CCCHCHO/Rh(100) adsorption system | r2SCAN+rVV10//rev-vdW-DF2 (remark: the same calculation in rev-vdW-DF2 missed its lab check) | formation energy E_f with respect to gaseous CH4, H2O and H2 4.61 eV
vacuum-separated HfO2 (001) slab containing 6 cation planes and constructed from the tetragonal structure (space group P42/nmc), indexed with a = 3.6 Å, b = 3.6 Å, c = 5.2 Å, clean slab biaxially strained by +3% | r2SCAN+rVV10 (remark: not checked against measurements; it may have no barrier to the lower form; only metastable) | surface stress along the 5.19 Å cell edge (tensile positive) -5.73 N/m | surface stress σs perpendicular to the 5.19 Å cell vector (negative if compressive) -5.70 N/m | magnitude of the surface shear stress along the 5.19 Å cell edge 2.35 N/m
amorphous InZnO_x (In/Zn = 5/1), In atom (bonded to 5 O; to 6 O without the defect; 2.68 Å from the defect) at an O vacancy (charge +2; the missing O was bonded to 4 In; nearest metals In at 2.4 Å, In at 2.4 Å, In at 2.6 Å, In at 2.7 Å and In at 3.6 Å) | HSE06 on r2SCAN geometries (remark: such values missed their lab check, which had only other elements; a learned potential made the glass) | ¹¹⁵In C_Q 336 MHz
beta-silicon nitride, Zn interstitial defect (Zn_i), neutral charge state, defect density 1×10²⁰ cm⁻³ | r2SCAN + T-matrix and Boltzmann transport (remark: this method missed its lab check; this method makes the pure crystal's conductivity far too high; rough, as an atom is too loosely held to be harmonic) | mean phonon-defect scattering rate τ⁻¹ at a frequency of 2 THz 1.3 ns⁻¹ | mean phonon-defect scattering rate τ⁻¹ at a frequency of 3 THz 20 ns⁻¹ | mean phonon-defect scattering rate τ⁻¹ at a frequency of 4 THz 32 ns⁻¹ | mean phonon-defect scattering rate τ⁻¹ at a frequency of 6 THz 58 ns⁻¹ | mean phonon-defect scattering rate τ⁻¹ at a frequency of 8 THz 66 ns⁻¹ | mean phonon-defect scattering rate τ⁻¹ at a frequency of 12 THz 130 ns⁻¹
Cu (space group Fm-3m), Ni-P pair (Ni on Cu's site and P on Cu's site), 108-site supercell, 3.61 Å apart, on lattice sites 3.57 Å apart, sharing 4 host neighbours | r2SCAN | relaxation volume change ΔV_rel on pairing -0.1 Å3 | maximum host-atom displacement 0.03 Å | Bader charge on Ni -0.07 e | shortest Ni-Cu interatomic distance 2.50 Å | off-center displacement of Ni 0.03 Å | Bader charge on P -0.56 e
adsorbed Al(CH3)3 on Me-amd-precovered (3.0 nm⁻²) Al/Ni-terminated NiAl(110), 1.64 nm² cell, Me-amd: N,N'-dimethylacetamidinate | rev-vdW-DF2 | net atoms-in-molecules (AIM) charge of the adsorbate 0.00 e | work-function difference between the surface with and without the adsorbate 0.07 eV | ω_max of the adsorbate (harmonic) 3015 cm^-1
gaseous Zn(EtCp)2, name: bis(ethylcyclopentadienyl)zinc | G0W0@ωB97X-D3(BJ)//ωB97X-D3(BJ) (remark: not checked against measurements) | binding energy of occupied level 2 counted down from the HOMO, degenerate levels counted once 8.3 eV | binding energy of occupied level 3 counted down from the HOMO, degenerate levels counted once 8.6 eV | binding energy of occupied level 4 counted down from the HOMO, degenerate levels counted once 11.6 eV | binding energy of occupied level 5 counted down from the HOMO, degenerate levels counted once 11.9 eV | binding energy of occupied level 6 counted down from the HOMO, degenerate levels counted once 12.2 eV | binding energy of occupied level 7 counted down from the HOMO, degenerate levels counted once 12.7 eV
cubic STO, vanadium dopant on a Sr site | HSE06 | minimum V–O interatomic distance in charge state +3 1.73 Å | off-center displacement of V (charge state +3) 1.00 Å | minimum V–O interatomic distance in charge state +2 1.73 Å | off-center displacement of V (charge state +2) 1.11 Å | minimum V–O interatomic distance in charge state +1 1.95 Å | off-center displacement of V (charge state +1) 0.94 Å
Si(110), with one H on each top Si atom, C atom (in CH3O2; bonded to 2 H and 2 O) of reacted HCOOH (turned into CH3O2 (with H from the slab, on Si)), coverage 0.80 per nm² | r2SCAN ΔSCF on r2SCAN+rVV10 geometries (remark: other products may be lower) | C 1s BE (vs. E_vac of the adsorbate-free surface, one-point calibration to experiment) 292.63 eV
hexagonal Ti2AlN (space group No. 194), MAX phase, [1-100] shear in the (0001) plane with the other five stress components relaxed | RPBE (remark: the same calculation in r2SCAN missed its lab check) | theoretical shear strength at the first true-stress peak 11.0 GPa
amorphous InGaO_x (In/Ga = 1/1), O atom (bonded to 2 In and 1 Ga; 3.21 Å from the defect) at interstitial H (charge -1; as H on metal; nearest metals In at 1.8 Å, In at 2.1 Å, In at 3.1 Å, Ga at 3.3 Å and Ga at 3.3 Å) | r2SCAN (remark: not checked against measurements; a learned potential made the glass; usually not the lowest form at this charge; includes a lasting rearrangement of the glass; without the cell's charged background, about 0.2 eV higher per unit of positive charge; with the core hole its sign may differ) | ΔEB(O 1s, initial state) with respect to the pristine-film O average -0.62 eV | defect-induced initial-state shift in the O 1s binding energy of the same atom 0.10 eV
bare In0.5Ga0.5As(110), surface As atom (bonded to Ga and 2 In, and to Si of the adsorbate; 0.5 Å below the adsorbate-free surface's top heavy atom) beside reacted Si2Cl6 (split into Cl5Si2 (on As) and Cl (on Ga)), coverage 0.69 per nm² | r2SCAN+rVV10 (remark: the alloy is an ordered stand-in; other products may be lower) | As–Ga bond length 2.57 Å | distance from As to its nearest bonded In neighbour 2.64 Å | maximum As–In bond length 2.66 Å | distance from surface As to the bonded Si atom of the adsorbate 2.30 Å
hydroxylated rutile SnO2(110) with 4.7 terminal and 4.7 bridging OH per nm², N atom (in C4H12N2Sn; bonded to 2 C and Sn; accepting an H bond from O) of the adsorbed product of the step O-H* + O-Sn(NMe2)3* → (O)2Sn(NMe2)2* + HNMe2 (earlier: Sn(NMe2)4 binds at O-H and loses NMe2 as HNMe2), areal coverage of 0.78 per square nanometer | HSE06 ΔSCF on r2SCAN+rVV10 geometries (remark: not checked against measurements; the product may have lower forms) | shift in N 1s binding energy from that of N bonded to 2 C and Sn in tetrakis(dimethylamido)tin(IV) vapour 0.88 eV
aqueous Ga(OH)2(H2O)-PH2 + H3PO4 reaction (Ga–P cleavage, GaP cluster model), 3 extra explicit H2O, [etchant] = 1 M, incoming ligand coordinates to the metal first | ωB97M-V/SMD//B3LYP-D4 (remark: this method missed its lab check; the metal has fewer neighbors than in many solids, so may react far more easily than its film; the metal may hold too few waters; ωB97M-V's barriers on metals are below measured ones) | log10 of the reaction rate per bond in 1/s from the Eyring equation at 25 °C with 1 M etchant 0.7
Ca/Ta co-substituted Pca2₁ Hf0.5Zr0.5O2 (Ca on 6.25% of cation sites, Ta on 12.5% of cation sites), stress-free, one Hf13Zr13Ta4Ca2O64 SQS, homogeneous ferroelectric reversal, oxygen shifting across the cation planes via the Pbcm phase | r2SCAN+rVV10 (remark: not checked against measurements) | ferroelectric switching barrier 144.0 meV per formula unit | E_reversed − E_initial (dopants fixed in place) 3.1 meV per formula unit | half the switched polarization along c 68.0 μC/cm²
dangling bond on an As atom back-bonded to two Ga atoms close to the As-terminated GaAs(001)/Al2O3 interface, 0.7 Å into the GaAs from interface 1, the upper As-terminated (001) face of GaAs against Al2O3, total charge -1, reaction: As-H + H in a bond of the channel → bare As + H2 | HSE06 (remark: one path at one site in one model; the bonds that change differ from those named; the H2 is bound to the site; an end point may not be fully relaxed; more than one step, with one saddle converged; not checked against measurements) | Ea,fwd 1.59 eV
wurtzite aluminum nitride, Mg–C defect pair (MgAl–CN), charge -1, spin 1/2, about C3v symmetry, nucleus: C with 3 Al at 1.91 Å and 1 Mg at 2.16 Å, part of the defect and with the most spin | HSE06 | ¹³C isotropic hyperfine parameter a_iso 28.1 MHz | dipolar ¹³C hyperfine coupling constant T (A∥ = a_iso + 2T) 59.2 MHz | spin-up minus spin-down electron count in the atom's Voronoi cell 0.675 electrons | PAW-sphere s spin population of the atom 0.016 electrons | p-orbital spin population in the atom's PAW sphere 0.331 electrons
interstitial O near the interface of amorphous HfO2 on amorphous In2O3, 1.0 Å into the amorphous In2O3 from interface 1, bonded to 1 Hf + 2 In at charge +2, bonded to 2 Hf + 2 In at charge -2 | HSE06 (remark: one site in one model; a metastable level; the glass itself may hold the carrier; the defect moves or rebonds away from this site; not converged with the cell's size; its depth differs with its charge; this method missed its lab check) | -1/-2 CTL referenced to the VBM of amorphous In2O3 1.26 eV | E_CBM(a-In2O3) − ε(-1/-2) 0.78 eV | -1/-2 CTL referenced to the VBM of amorphous HfO2 1.54 eV | E_CBM(a-HfO2) − ε(-1/-2) 4.01 eV
cubic CoSi2 (cobalt disilicide) (space group No. 225), (111) cleavage with Se replacing Si atoms at the fracture plane, C1 fluorite type, Se density 2.05 nm⁻² (1/4 planar primitive cells), cell kept neutral, split between atomic planes 1.53 Å apart, Si as the outermost layer on each side | r2SCAN (remark: not checked against measurements) | relaxed ΔW_sep per Se atom (bulk-to-surface E_seg, negative if embrittling) -2.36 eV | change in relaxed work of separation ΔW_sep/W_sep,0 relative to the pure crystal -23.0 % | relaxed work of separation W_sep (both surfaces combined) 2.58 J m⁻²
diffusion of the pair of substitutional Ta and a vacancy on Si sites along the (114)[1-10] symmetric tilt grain boundary in C11b MoSi2 | r2SCAN (remark: not checked against measurements; may be too low, as the bulk's cell is small) | defect segregation energy with respect to bulk MoSi2 (negative = bound) -4.02 eV
excess Co atom in non-crystalline LaAlO3, charge state q = +3, lowest-energy site per supercell, averaged over supercells | r2SCAN (remark: this method missed its lab check; a learned potential made the glass) | nearest-neighbor distance of Co 1.81 Å
monoclinic ZrO2 (space group P21/c), Y on Zr's site next to interstitial H, charge -1, spin 1/2, about C1 symmetry, nucleus: Zr with 7 O at 2.14 to 2.26 Å and 1 H at 2.35 Å, with the most spin | PBEsol on HSE06 geometries (remark: not checked against measurements; this charge is never the stable one; the sign means little, as η is near 1) | e²qQ/h (⁹¹Zr) 6.70 MHz
hexagonal TiB2 (titanium diboride) (space group No. 191), AlB2-type, uniaxial tension along [10-10], other stress components relaxed | r2SCAN | ε_trans along [-12-10] at ε_axial = +1% -0.1 % | ε_trans along [-12-10] at ε_axial = +2.5% -0.2 % | ε_trans along [-12-10] at ε_axial = +5% -0.3 % | ε_trans along [-12-10] at ε_axial = +7.5% -0.4 % | ε_trans along [-12-10] at ε_axial = +10% -0.6 % | ε_trans along [-12-10] at ε_axial = +12.5% -0.7 %
surface reaction CHNH(a) → CH(a) + NH(a) on (Sc,Si)-terminated ScSi(010) in the c < a < b axis convention | rev-vdW-DF2 (remark: this method missed its lab check) | barrier height from the adsorbed reactant to the transition state 1.19 eV
SiH2I–I bond-breaking step SiH2I2* → SiH2I* + I* on Si-terminated TaSi2(10-12) with 3.9 N(CH3)2 nm⁻² preadsorbed, periodic surface cell of 1.53 square nanometres | rev-vdW-DF2 (remark: this method missed its lab check on clean surfaces' barriers; an adsorbed state may be short-lived; it may split as it lands; the layer rearranges into a higher form than its reference, and a lower one may exist; only an estimate, as no saddle converged) | barrier height from the adsorbed reactant to the transition state 0.78 eV
Ni2Al3 (space group P-3m1), D513 structure, in tension along [10-10], other stresses relaxed | r2SCAN | ε_trans along [-12-10] at ε_axial = +1% -0.3 % | ε_trans along [-12-10] at ε_axial = +2.5% -0.7 % | ε_trans along [-12-10] at ε_axial = +5% -1.5 % | ε_trans along [-12-10] at ε_axial = +7.5% -2.4 % | ε_trans along [-12-10] at ε_axial = +10% -3.4 % | ε_trans along [-12-10] at ε_axial = +12.5% -4.5 %
cubic yttria (space group No. 206), Zn dopant on an Y site (ZnY), charge -2, spin 1/2, on the Y site with 6 O at a mean 2.28 Å, about C1 symmetry, nucleus: O with 1 Zn at 2.01 Å and 3 Y at 2.23 to 2.29 Å, 2.01 Å from the atom with the most spin | HSE06 (remark: this charge is never the stable one) | smallest-magnitude principal value of the ¹⁷O hyperfine tensor -46.8 MHz | ¹⁷O A-tensor eigenvalue of intermediate magnitude -47.5 MHz | principal component of A(¹⁷O) with the largest absolute value -76.4 MHz | core correction A1c to the ¹⁷O Fermi-contact hyperfine coupling 7.31 MHz
NbN (space group Fm-3m), in compression along [100], other stresses relaxed | r2SCAN (remark: in r2SCAN the structure is unstable, or nearly so, even before it's strained) | true stress in compression at 23% strain 426.0 GPa | true stress in compression at 23.5% strain 431.2 GPa | true stress in compression at 24% strain 425.6 GPa | true stress in compression at 24.9% strain 422.8 GPa | true stress in compression at 26% strain 424.4 GPa | true stress in compression at 26.5% strain 417.1 GPa
amorphous mixed oxide of indium, gallium and zinc in the atomic proportions 2:1:3, In atom (bonded to 6 O at 2.08 to 2.41 Å), non-defective cell, melt-quench realization 5 | r2SCAN with semicore states (remark: such values missed their lab check, which had only other elements; a learned potential made the glass) | ¹¹⁵In C_Q 186 MHz
beta-Ga2O3 (space group C2/m), Al on Ga's site next to Mg on Ga's site, in its lowest form at each charge | HSEsol (remark: the supercell may bias an open shell's anisotropy; not checked against measurements) | sensitivity of the defect formation energy to biaxial tensile strain in the (001) plane, charge state +1, electron chemical potential at the VBM -20 meV/% | strain derivative of the defect formation energy under uniaxial tension along [100], charge state +1, Fermi level at the VBM 2 meV/%
a-InGaZnO4 obtained at a quenching rate of 3 K ps⁻¹, O atom (bonded to 3 In and 1 Zn at 1.96 to 2.50 Å), non-defective cell, melt-quench realization 6 | r2SCAN with semicore states (remark: such values missed their lab check; a learned potential made the glass) | nuclear quadrupole coupling constant C_Q of ¹⁷O -2.60 MHz
MFM capacitor at 0 V (ferroelectric: Pca21 Hf0.5Zr0.5O2 (111), both electrodes: Ir (111)), 6 cation planes thick, ordered alloy, fcc Ir strained to fit the film, abrupt single-domain model, polarization counted from cubic fluorite, with 1/2 N added for each outermost cation at its top interface, polarized away from the top interface | RPBE on r2SCAN+rVV10 geometries (remark: not checked against measurements; includes any change in the interface's reconstruction) | excess-N formation energy E_f relative to the stoichiometric interface (μN from N2 at 0 K, uncorrected) 0.58 eV per N added